## ordered In0.5Ga0.25Al0.25N [#38], ε_[100] = -1%, uniaxial
HSE results
calculated direct gap Eg,dir: 1.860 eV
median ħω of optical transitions: 8.111 eV
E_strained − E_unstrained: 0.976 meV atom⁻¹
uniaxial stress (tension positive): -2.334 GPa

## GaIn4AsP4 [R3m]
PET-OMat-S (machine-learned potential) results
volume: 25.9 Å³ per atom